| Crystal | Space group | Case | Method | Remark | Result |
|---|---|---|---|---|---|
| V5S8 | C2/m | La substituting for V (site 3 of 3), 1 in 10 | hybrid DFT (HSE06) | - | density of electronic states g(E) within roughly 0.4 eV on either side of the Fermi level 0.016 states/eV per atom; total magnetization of the cell 16 μB; largest atomic spin magnetic moment 1.935 μB |
| ThCr2Si2-type BaRu2As2 | I4/mmm | - | r2SCAN+rVV10 | - | density of electronic states g(E) within roughly 0.2 eV on either side of the Fermi level 0.344 states/eV per atom |
| BaSiGe | P2/c | - | vdW-DF2 | - | density of electronic states g(E) within roughly 0.4 eV on either side of the Fermi level 0.226 states/eV per atom |
| Hf2NiCu3Ga2 | P3m1 | (11-20) facet, 8.2 Å film | HSEsol | - | density of electronic states g(E) within roughly 0.2 eV on either side of the Fermi level 0.537 states/eV per atom |
| MgIn2Po4 | I-42m | - | EV93 | - | CBM effective mass 0.05 m0 |
| Fe2PtNi | I-4m2 | (1 0 0) facet, 7.3 Å film | HSEsol | - | density of electronic states g(E) within roughly 0.2 eV on either side of the Fermi level 0.265 states/eV per atom; spin polarization near the Fermi level -13.84 %; largest atomic spin magnetic moment 3.391 μB |
| MgCdHg2Se4 | I-42m | - | r2SCAN+D3(BJ)+SOC | doubtful: it includes the strain energy of another functional's geometry | heat of formation -0.67 eV per atom |
| BaAg3Sn | I4mm | (1 0 0) facet, 9.9 Å film | DFT (r2SCAN) | - | WF 3.48 eV |